Calculated properties

Calculations on Bi3PtBa2 in Fmmm, no. 69 with r2SCAN+rVV10 yield a reflectance (450 nm) of 44 %, a reflectance (550 nm) of 47 %, a reflectance (633 nm) of 43 % and a reflectance (650 nm) of 41 %.

With r2SCAN, we obtain for Au2Y3Ge4 in C2/m, no. 12 a reflectance (450 nm) of 46 %, a reflectance (550 nm) of 47 %, a reflectance (633 nm) of 52 % and a reflectance (650 nm) of 52 %.

Calculations on LaRh2Al10 in Cmcm with r2SCAN yield a reflectance (450 nm) of 59 %, a reflectance (550 nm) of 62 %, a reflectance (633 nm) of 62 % and a reflectance (650 nm) of 62 %.

With r2SCAN, we obtain for In2MgY3 in Cmmm, no. 65 a reflectance (450 nm) of 58 %, a reflectance (550 nm) of 59 %, a reflectance (633 nm) of 59 % and a reflectance (650 nm) of 59 %.

With r2SCAN, we obtain for NiCu in R-3m a reflectance (450 nm) of 63 %, a reflectance (550 nm) of 66 %, a reflectance (633 nm) of 71 % and a reflectance (650 nm) of 71 %.

Calculations on Bi2La in Cmmm, no. 65 with r2SCAN+rVV10 yield a reflectance (450 nm) of 56 %, a reflectance (550 nm) of 57 %, a reflectance (633 nm) of 55 % and a reflectance (650 nm) of 55 %.

Calculations on GaZn3Au2 in Pmc2_1, no. 26 with r2SCAN yield a reflectance (450 nm) of 73 %, a reflectance (550 nm) of 76 %, a reflectance (633 nm) of 76 % and a reflectance (650 nm) of 77 %.

With r2SCAN, we obtain for Ag2Ga3Sn in Cmcm a reflectance (450 nm) of 79 %, a reflectance (550 nm) of 81 %, a reflectance (633 nm) of 80 % and a reflectance (650 nm) of 80 %.

With r2SCAN+rVV10, we obtain for GaLa3O in Pm-3m, no. 221 a reflectance (450 nm) of 62 %, a reflectance (550 nm) of 58 %, a reflectance (633 nm) of 66 % and a reflectance (650 nm) of 66 %.

With r2SCAN, we obtain for Sc6PSe5 in C2/m a reflectance (450 nm) of 13 %, a reflectance (550 nm) of 22 %, a reflectance (633 nm) of 42 % and a reflectance (650 nm) of 45 %.

With r2SCAN+rVV10, we obtain for La4GeSb2Se in P2/m, no. 10 a reflectance (450 nm) of 34 %, a reflectance (550 nm) of 33 %, a reflectance (633 nm) of 33 % and a reflectance (650 nm) of 33 %.

With r2SCAN, we obtain for TiCrRhGa in F-43m a reflectance (450 nm) of 50 %, a reflectance (550 nm) of 51 %, a reflectance (633 nm) of 54 % and a reflectance (650 nm) of 54 %.

Calculations on TaSc2C3 in C2/m, no. 12 with r2SCAN yield a reflectance (450 nm) of 40 %, a reflectance (550 nm) of 41 %, a reflectance (633 nm) of 47 % and a reflectance (650 nm) of 48 %.

Calculations on Rh9Ta2Ti in P4/mmm, no. 123 with r2SCAN yield a reflectance (450 nm) of 61 %, a reflectance (550 nm) of 62 %, a reflectance (633 nm) of 63 % and a reflectance (650 nm) of 62 %.

Calculations on GaPd6W in P4/mmm, no. 123 with r2SCAN yield a reflectance (450 nm) of 64 %, a reflectance (550 nm) of 67 %, a reflectance (633 nm) of 60 % and a reflectance (650 nm) of 60 %.

Calculations on Zn3Sr2 in Cmce, no. 64 with r2SCAN yield a reflectance (450 nm) of 56 %, a reflectance (550 nm) of 68 %, a reflectance (633 nm) of 71 % and a reflectance (650 nm) of 71 %.